| formula | space group | system | method | remark | result |
|---|---|---|---|---|---|
| tetragonal intermetallic CdNbNi2 | P4/mmm | - | WC | doubtful | avg. Fermi velocity vF 3.707 10⁵ m/s |
| tetragonal intermetallic Pd2Al | I4/mmm | - | LDA | doubtful | avg. Fermi velocity vF 7.635 10⁵ m/s |
| rhombohedral intermetallic BaCu | R-3m | - | r2SCAN | doubtful | avg. Fermi velocity vF 3.590 10⁵ m/s; ħω_p (directional average) 2.613 eV; ωp (basal plane) 2.600 eV |
| tetragonal ordered CuIn0.5Ga0.5 | P4/mmm | - | optPBE-vdW | doubtful | avg. Fermi velocity vF 9.161 10⁵ m/s |
| ZnRh2In | Fm-3m | on the lattice of LiRh2In | HISS | doubtful | avg. Fermi velocity vF 9.605 10⁵ m/s |
| orthorhombic hafnium silicide (HfSi) | Cmcm | - | r2SCAN | doubtful | avg. Fermi velocity vF 5.477 10⁵ m/s |
| cubic intermetallic RuIrGa2 | Fm-3m | - | HISS | doubtful | avg. Fermi velocity vF 13.21 10⁵ m/s |
| W2RuNi | Pmm2 | -1% uniaxial strain along [001] | r2SCAN-L | - | avg. Fermi velocity vF 3.466 10⁵ m/s; energy relative to the unstrained structure 1.516 meV atom⁻¹; axial stress under uniaxial loading (tensile positive) -3.168 GPa |